reaction Ti(N(CH3)2)4* → Ti(CH3NCH2)(N(CH3)2)3* + H* on Si-terminated C54-TiSi2(111) precovered with 3.9 N(CH3)2 per nm², surface cell area 1.82 nm²
functional: rev-vdW-DF2
remark: the search may have missed a lower arrangement of the layer
C-H distance in the transition state (breaking bond): 2.24 Å
magnitude of the transition state's imaginary frequency (rigid slab): 47 cm-1
net Bader charge on the adsorbate in the transition state: -0.33 e
zero-point correction to the forward barrier: -0.15 eV

*CH3CH2I → *CH3CHI + *H on PF3*-precovered Ir(111), 2.9 PF3* nm⁻², surface cell area 1.03 nm²
functional: rev-vdW-DF2
remark: further bonds break past the saddle
C-H distance in the transition state (breaking bond): 1.31 Å
magnitude of the transition state's imaginary frequency (rigid slab): 379 cm-1
net Bader charge on the adsorbate in the transition state: 0.32 e
zero-point correction to the forward barrier: -0.13 eV